Computed values

Formula & Space group & Case & Functional & Result \\
\hline
khatyrkite (Al2Cu) & - & (110) face, terminated by 2 Al over Al and, on the other side, terminated by Al over 2 Cu & r²SCAN & γ_avg 1.17 J/m^2; isotropic part of the mean tensile surface stress 0.9 N/m \\
UMn2 & Fd-3m & (111) surface, ending in U over Mn and, on the other side, ending in 3 Mn over U & r²SCAN & γ_avg 1.66 J/m^2; isotropic part of the mean tensile surface stress 1.4 N/m \\
Ta4CN3 & Pm-3m, no. 221 & (221) face, terminated by Ta2CN over Ta2N2 and, on the other side, terminated by Ta2N2 over Ta2CN & r²SCAN & γ_avg 2.30 J/m^2; isotropic part of the mean tensile surface stress 0.4 N/m \\
ordered Mg0.5Hg0.5SnAs2 & I-4, no. 82 & (001) face, terminated by half a layer of As over HgSn and, on the other side, terminated by half a layer of As over MgSn & r2SCAN+rVV10 & γ_avg 0.73 J/m^2; isotropic part of the mean tensile surface stress 1.0 N/m \\
tetragonal Nb5Ge3 & - & (110) face, terminated by 2 Ge over 2 Nb and, on the other side, terminated by 2 Nb over Ge & r²SCAN & γ_avg 2.31 J/m^2; isotropic part of the mean tensile surface stress 2.9 N/m \\
dysprosium ruthenium boride Dy2RuB6 & Pbam, no. 55 & (100) face, terminated by Dy (out of DyB) over B and DyB and, on the other side, terminated by B over B (out of DyB) and B & r²SCAN & γ_avg 2.86 J/m^2; isotropic part of the mean tensile surface stress 1.8 N/m \\
vanadium germanide V7Ge & Pm-3, no. 200 & (100) face, terminated by V over 3 V and, on the other side, terminated by V2Ge over V & r²SCAN & γ_avg 2.65 J/m^2; isotropic part of the mean tensile surface stress 2.3 N/m \\
TaMnIrPt intermetallic & Pmmm, no. 47 & (001) face, terminated by TaIr over MnPt and, on the other side, terminated by MnPt over TaIr & r²SCAN & γ_avg 2.48 J/m^2; isotropic part of the mean tensile surface stress 5.1 N/m \\
scandium tin carbide Sc3SnC & Pm-3m, no. 221 & (110) face, terminated by ScSnC over 2 Sc and, on the other side, terminated by 2 Sc over ScSnC & r²SCAN & γ_avg 1.98 J/m^2; isotropic part of the mean tensile surface stress 1.4 N/m \\
In2Ge2O7 & Fd-3m & (331) surface, ending in O over O and In3GeO4 and, on the other side, ending in 2 O over O & r²SCAN & γ_avg 1.54 J/m^2; isotropic part of the mean tensile surface stress 3.6 N/m \\
lanthanum iridium germanide LaIrGe3 & I4mm, no. 107 & (101) face, terminated by La over Ge and, on the other side, terminated by Ge over Ge and Ir & r²SCAN & γ_avg 1.19 J/m^2; isotropic part of the mean tensile surface stress 1.6 N/m \\
C16H26Cu2N4O12 & P-1 & (010) surface, ending in H (out of H2O) over 2 H (out of 6 H), C, H (out of H2O), H, C, H (out of HO), C and CO2 and, on the other side, ending in H over O (out of HO), 2 H, HO (out of H2O), 4 H (out of 6 H), C, HO (out of H2O) and H & r2SCAN+rVV10 & γ_avg 0.16 J/m^2; isotropic part of the mean tensile surface stress 0.1 N/m \\
SrPtCuGa2 intermetallic & P4/nmm, no. 129 & (001) face, terminated by Ga over 2 Cu and, on the other side, terminated by Sr over Pt & r²SCAN & γ_avg 1.03 J/m^2; isotropic part of the mean tensile surface stress 1.0 N/m \\
gadolinium vanadium oxide Gd2V2O7 & C2, no. 5 & (001) face, terminated by O over V and, on the other side, terminated by V over O & r2SCAN+U & γ_avg 0.85 J/m^2; isotropic part of the mean tensile surface stress -0.7 N/m \\
ordered In0.5Al0.5Sb & R3m, no. 160 & (01-18) face, terminated by InAlSb2 over InAlSb2 & r2SCAN+rVV10 & γ_avg 0.63 J/m^2; unoccupied surface-state depth (E_c − E_ss) 0.16 eV; isotropic part of the mean tensile surface stress 0.5 N/m \\
copper magnesium gallium sulfide CuMg2GaS4 & I-42m, no. 121 & (110) face, terminated by CuGaS2 over Mg2S2 and, on the other side, terminated by Mg2S2 over CuGaS2 & r²SCAN & γ_avg 0.61 J/m^2; isotropic part of the mean tensile surface stress 0.2 N/m \\
Cu2Ga2SeS3 & C2 & (001) surface, ending in S over Ga and, on the other side, ending in Cu over Se & r²SCAN & γ_avg 0.54 J/m^2; isotropic part of the mean tensile surface stress 0.1 N/m \\
magnesium zirconium carbide MgZr3C2 & P6_3/mmc, no. 194 & (0001) face, terminated by Zr over C and, on the other side, terminated by Mg over Zr & r²SCAN & γ_avg 1.21 J/m^2; isotropic part of the mean tensile surface stress 0.6 N/m \\
La3SrO4Se3 & Amm2, no. 38 & (013) face, terminated by 2 O over Se and, on the other side, terminated by 2 O over 2 Se & r²SCAN & γ_avg 0.59 J/m^2; isotropic part of the mean tensile surface stress 0.9 N/m \\
ordered NiGe0.5Si0.5 & Pmn2_1, no. 31 & (001) face, terminated by Si over Ni and, on the other side, terminated by Ge over Ni & r²SCAN & γ_avg 1.67 J/m^2; isotropic part of the mean tensile surface stress 0.7 N/m \\
Pb5ZrTi4O15 & Cmm2 & (150) surface, ending in Pb5O5 over ZrTi4O10 and, on the other side, ending in ZrTi4O10 over Pb5O5 & r²SCAN & γ_avg 0.86 J/m^2; isotropic part of the mean tensile surface stress 1.7 N/m \\
barium aluminum germanide Ba7Al4Ge9 & Fmm2, no. 42 & (131) face, terminated by Ge over Ba, Ge and Ba and, on the other side, terminated by Ba over BaAlGe & r²SCAN & γ_avg 0.64 J/m^2; isotropic part of the mean tensile surface stress 0.6 N/m \\
Sm3IrO7 & Pm & (010) surface, ending in 2 O over SmIr, 2 O, Sm2O3 and 2 O and, on the other side, ending in Sm2O3 over 2 O & r²SCAN & γ_avg 1.34 J/m^2; isotropic part of the mean tensile surface stress 0.8 N/m \\
ordered Sr1.5Ca1.5Au2 & Amm2, no. 38 & (011) face, terminated by Au over Sr and, on the other side, terminated by Ca over Au and Sr & r²SCAN & γ_avg 0.57 J/m^2; isotropic part of the mean tensile surface stress 0.6 N/m \\